Compound & Symmetry & Functional & Result \\
\hline
Rb4U3PuTe8 (rubidium uranium plutonium telluride) & R-3m & r²SCAN+rVV10 & average partial charge on rubidium by Bader partitioning 0.78 e; average partial charge on uranium by Bader partitioning 1.73 e; average partial charge on plutonium by Bader partitioning 1.57 e; average partial charge on tellurium by Bader partitioning -1.23 e \\
Ti3V2As3 (titanium vanadium arsenide) & P63/mcm & r²SCAN & average partial charge on titanium by Bader partitioning 1.17 e; average partial charge on vanadium by Bader partitioning 0.76 e; average partial charge on arsenic by Bader partitioning -1.68 e \\
La2RhIn3 intermetallic & Pmm2 & r²SCAN & average partial charge on lanthanum by Bader partitioning 1.42 e; average partial charge on rhodium by Bader partitioning -1.25 e; average partial charge on indium by Bader partitioning -0.53 e \\
Ca2CrWO6 & P-1 & r²SCAN+U & average partial charge on calcium by Bader partitioning 1.61 e; average partial charge on chromium by Bader partitioning 1.90 e; average partial charge on tungsten by Bader partitioning 2.84 e; average partial charge on oxygen by Bader partitioning -1.33 e \\
RuK2Cl4F2 & C2/m & r²SCAN & average partial charge on potassium by Bader partitioning 0.89 e; average partial charge on ruthenium by Bader partitioning 1.73 e; average partial charge on chlorine by Bader partitioning -0.56 e; average partial charge on fluorine by Bader partitioning -0.64 e \\
Ca3TeO4Br2 & Amm2 & r²SCAN & average partial charge on calcium by Bader partitioning 1.60 e; average partial charge on tellurium by Bader partitioning 2.30 e; average partial charge on bromine by Bader partitioning -0.83 e; average partial charge on oxygen by Bader partitioning -1.36 e \\
MgSrSi2P4 & I-4 & r²SCAN & average partial charge on strontium by Bader partitioning 1.46 e; average partial charge on magnesium by Bader partitioning 1.63 e; average partial charge on silicon by Bader partitioning 2.11 e; average partial charge on phosphorus by Bader partitioning -1.83 e \\
Y6Au2Al intermetallic & Immm & r²SCAN & average partial charge on yttrium by Bader partitioning 1.18 e; average partial charge on gold by Bader partitioning -2.36 e; average partial charge on aluminum by Bader partitioning -2.34 e \\
BeTe (beryllium telluride) & R-3m & r²SCAN+rVV10 & average partial charge on beryllium by Bader partitioning 1.56 e; average partial charge on tellurium by Bader partitioning -1.56 e \\
C10H10CoI & Cmcm & r²SCAN+rVV10 & average partial charge on cobalt by Bader partitioning 0.81 e; average partial charge on carbon by Bader partitioning -0.13 e; average partial charge on hydrogen by Bader partitioning 0.12 e; average partial charge on iodine by Bader partitioning -0.75 e \\
Y4BiN3 (yttrium bismuth nitride) & P63/mmc & r²SCAN & average partial charge on yttrium by Bader partitioning 1.79 e; average partial charge on bismuth by Bader partitioning -1.12 e; average partial charge on nitrogen by Bader partitioning -2.01 e \\
Mg4MnN4 (magnesium manganese nitride) & P-1 & r²SCAN & average partial charge on magnesium by Bader partitioning 1.69 e; average partial charge on manganese by Bader partitioning 1.48 e; average partial charge on nitrogen by Bader partitioning -2.06 e \\